compound & space group & case & functional & total spin magnetic moment of the cell [Bohr magnetons] & largest atomic spin magnetic moment [Bohr magnetons] \\
\hline
rhombohedral Na$_{5}$H$_{4}$F & No. 166 & neutral native H interstitial (H$_\text{i}$), 30-atom supercell & GGA-PBEsol & 1 & 0.041 \\
wurtz-kesterite SnZnLi$_{2}$S$_{4}$ & - & Pb-on-Li substitution (Pb$_\text{Li}$) (site 1 of 2), site fraction 1/8 & r²SCAN & 1 & 0.181 \\